DFT results

Task: estimate the hybrid DFT (HSE06) result for LiAgC2 (space group No. 187) (+3% isotropic strain within the (0001) plane).
Answer: volume per atom 18.0 Å³/atom

Q: What does r2SCAN+rVV10 give for Ru5Rh (space group No. 12) (+2.4% isotropic strain within the (001) plane)?
A: The calculated E_g is 0.00 eV.

Task: estimate the hybrid DFT (HSE06) result for U4Te3O4 (space group No. 139) (uniaxial [001] strain of +1.5%).
Answer: maximum local spin moment 1.939 Bohr magnetons

Task: estimate the DFT-PBEsol result for Sr2UP2O10 (space group C2/m).
Answer: formation energy per atom -2.88 eV/atom

Q: What does DFT (LDA) give for CoTiCl6 (space group No. 148)?
A: The maximum local spin moment is 2.420 Bohr magnetons.

Q: What does WC give for Ti3Co5Al2 (space group No. 123)?
A: The calculated E_g is 0.00 eV.

Task: estimate the HSE03 result for Zr2TiSe3Te3 (space group P3m1).
Answer: average DOS within approximately ±0.2 eV of the Fermi level 0.192 states/eV per atom

Task: estimate the PET-OMat-S (machine-learned potential) result for Sr2PI (space group R-3m).
Answer: volume per atom 35.2 Å³/atom

Task: estimate the hybrid DFT (HSE06) result for Li2ThBi2 (space group P-3m1).
Answer: calculated minimum vertical band gap 1.313 eV and orientationally averaged effective hole mass (harmonic average) 0.220 m_e

Q: What does DFT-PBEsol give for Cu2ZnI4 (space group No. 42) (remark: doubtful: it relaxed to a cell whose proportions differ from the given one's by over 8%)?
A: The formation energy per atom is -0.50 eV/atom.

Task: estimate the DFT-PBEsol result for CrCdO6I (space group P312) (remark: doubtful).
Answer: average DOS within approximately ±0.4 eV of the Fermi level 0.289 states/eV per atom and electron spin polarization in an energy window around E_F 82.46 %

Q: What does SevenNet-0 (machine-learned potential) give for Co3Al2 (space group P4/mmm)?
A: The volume per atom is 11.6 Å³/atom.

Task: estimate the MS2 result for ZrAlGe (space group No. 63).
Answer: average DOS within approximately ±0.2 eV of the Fermi level 0.452 states/eV per atom

Task: estimate the PET-OMAD-S (machine-learned potential) result for Ir2PbB2 (space group No. 139).
Answer: elastic constant C44 0.84 GPa and Poisson's ratio from the Hill-averaged bulk and shear moduli 0.448

Q: What does r2SCAN+rVV10 give for Zr2Mo3Ni (space group No. 166)?
A: The average DOS within approximately ±0.2 eV of the Fermi level is 0.992 states/eV per atom.

Q: What does WC give for HfTaNb (space group No. 156)?
A: The average DOS within approximately ±0.2 eV of the Fermi level is 1.279 states/eV per atom and the mean Fermi speed is 3.082 10⁵ m/s.